We ran PBEsol on ordered PbS0.6Se0.4 (space group I4/mmm, no. 139) (remark: without LO-TO splitting) and found that its highest optical phonon frequency at Γ is 208 cm-1. When a (010)-oriented ordered TiTa0.5Nb1.5 surface (space group P-1, no. 2) (10.7 Å thin film) is calculated with HSE06, the electronic density of states near the Fermi level (within about 0.2 eV) is 0.959 states/eV per atom. When nickel substituting for magnesium (Ni_Mg) in α-C3Mg2 (doped with 12.5% nickel) is calculated with r2SCAN, the lattice parameter along the a axis is 5.198 angstrom, the b is 6.427 angstrom, the length of lattice vector c is 3.653 angstrom, the avg. dopant–NN distance (5 neighbors) is 2.181 angstrom and the ΔV_atom/V_atom is -2.181 %. We ran HSE06 on HgMgS3Zn (space group Imm2, no. 44) and found that its calculated energy band gap is 2.28 eV. When Sn substituting for As in Sb2AsS2 (space group C2/m) (1 in 6) is calculated with MACE-MPA-0+D3(BJ) (machine-learned potential), the substitution energy E_sub is 0.11 eV. When rubidium substituting for strontium (Rb_Sr) in Cu3O5Sr2 (space group Cmmm, no. 65) (substituted fraction x = 1/8) is calculated with HSE06, the electronic density of states near the Fermi level (within about 0.4 eV) is 0.209 states/eV per atom. When phosphorus substituting for germanium (P_Ge) in GeMgSr (space group Pnma, no. 62) (substituted fraction x = 1/8) is calculated with HSE06 (remark: doubtful: a missing or small moment may come from starting with too little spin, or none), the calculated widest gap in the density of states around E_F is 0.426 eV, the calculated electronic gap between occupied and empty levels is 0.000 eV, the total magnetic moment per cell is 0.000 μB and the maximum site-projected spin moment is 0.000 μB. We ran HSE06 on HfN5Y4 (space group I4/m, no. 87) (remark: doubtful: it includes the strain energy of another functional's geometry) and found that its formation enthalpy is -1.85 eV atom⁻¹. We ran GW (G0W0@PBEsol) on neutral antisite silicon on the hafnium sublattice (Si_Hf) in HfO6Si2 (space group C2/c, no. 15) (supercell of 36 atoms) and found that its calculated widest gap in the density of states around E_F is 7.532 eV and its calculated electronic gap between occupied and empty levels is 7.532 eV. We ran PBEsol+DMFT on cubic perovskite BaMoO3 and found that its largest persistent d-electron local moment in the paramagnet is 0.476 μB and its maximum short-time (τ = 0) d-shell moment is 1.792 μB. We ran r2SCAN on the (101) surface of Ba2Cu3BiO6 (space group P4/mmm) (11.0 Å film) and found that its electronic density of states near the Fermi level (within about 0.2 eV) is 0.396 states/eV per atom. When lead substituting for aluminum (Pb_Al) in AlB4InN6 (space group P3m1, no. 156) (substituted fraction x = 1/4) is calculated with r2SCAN+rVV10 (remark: doubtful), the total magnetic moment per cell is 0.125 μB and the maximum site-projected spin moment is 0.096 μB. We ran r2SCAN on P3SSc8Te3 (space group R-3m, no. 166) and found that its lattice parameter along the a axis is 7.682 angstrom and its length of lattice vector c is 19.74 angstrom. When a (010)-oriented AsSb5Y6 surface (space group C2/m, no. 12) (19.3 Å thin film) is calculated with HSE06, the work function φ is 4.17 eV. When the (110) surface of TiTaMoRh (space group F-43m) (8.8 Å film) is calculated with MGGAC, the electronic density of states near the Fermi level (within about 0.2 eV) is 0.629 states/eV per atom. When an isolated sheet of PtSe4 (space group P21/c, no. 14) (1 ML) is calculated with HSE06+D3(BJ) (remark: doubtful), the calculated direct band gap is 0.852 eV.